Simulation summary

Crystal & Space group & Theory & Hydrogenic donor binding energy [meV] & Effective Bohr radius of a hydrogenic donor [angstrom] & Static relative permittivity ε_r screening a point charge \\
\hline
Hg2SiTe4 & No. 82 & r2SCAN+rVV10 & 5.7 & 72.1 & 17.3 \\